At the PBEsol+DMFT level, Ta substituting for Mo in MgScMoO4 (space group Imma) (25% Ta) shows a largest persistent d-electron local moment in the paramagnet of 1.518 Bohr magnetons and a largest equal-time local magnetic moment of any d shell of 2.019 Bohr magnetons.

According to PBEsol+DMFT, Na substituting for Li (site 2 of 2) in Li6CoO4 (space group P42/nmc) (1 in 24) has a largest persistent d-electron local moment in the paramagnet of 2.851 Bohr magnetons and a largest equal-time local magnetic moment of any d shell of 2.877 Bohr magnetons.

At the PBEsol+DMFT level, the monoclinic WTiSiGe3(100) surface (space group C2) (4.2 Å slab) shows a largest persistent d-electron local moment in the paramagnet of 0.114 Bohr magnetons, a largest equal-time local magnetic moment of any d shell of 1.604 Bohr magnetons and a ratio of the quasiparticle effective mass to the band mass of 1.046.

According to PBEsol+DMFT, Sb substituting for Si in Sc3MnAl3Si2 (space group P31m) (1 in 6) (remark: not the ground state) has a largest persistent d-electron local moment in the paramagnet of 1.837 Bohr magnetons and a largest equal-time local magnetic moment of any d shell of 2.528 Bohr magnetons.